orthorhombic In2Ga3P2As3 (Imm2), ε_biax = +1% in the (001) plane by PBEsol -> softest optical mode frequency at q = 0 (negative if unstable) 48.63 1/cm